Computed values

[LAK] orthorhombic ordered Hf₀.₅Ti₀.₅Pd₂ (Cmmm) (remark: doubtful: it includes the strain energy of another functional's geometry): mixing energy relative to TiPd₂ and HfPd₂ in the I4/mmm structure = 10.78 meV/atom